## rhombohedral aluminum fluoride, Si_F center
DD-RSH-CAM results
Si–F nearest-neighbour bond length for charge +3: 1.60 angstrom
displacement of Si from the lattice site in charge state +3: 0.98 angstrom
Si–F nearest-neighbour bond length for charge +2: 1.65 angstrom
displacement of Si from the lattice site in charge state +2: 1.02 angstrom
Si–F nearest-neighbour bond length for charge +1: 1.71 angstrom
displacement of Si from the lattice site in charge state +1: 0.91 angstrom

## rutile magnesium fluoride [P42/mnm, No. 136], Si_F center
DD-RSH-CAM results
Si–F nearest-neighbour bond length for charge +3: 1.65 angstrom
displacement of Si from the lattice site in charge state +3: 1.46 angstrom
Si–F nearest-neighbour bond length for charge +2: 1.68 angstrom
displacement of Si from the lattice site in charge state +2: 1.19 angstrom
Si–F nearest-neighbour bond length for charge +1: 1.76 angstrom
displacement of Si from the lattice site in charge state +1: 1.12 angstrom

## alpha-calcium fluoride, Si_F center
r2SCAN meta-GGA results
Si–F nearest-neighbour bond length for charge +5: 1.69 angstrom
displacement of Si from the lattice site in charge state +5: 1.74 angstrom
Si–F nearest-neighbour bond length for charge +3: 1.71 angstrom
displacement of Si from the lattice site in charge state +3: 2.08 angstrom
Si–F nearest-neighbour bond length for charge +2: 1.77 angstrom
displacement of Si from the lattice site in charge state +2: 1.84 angstrom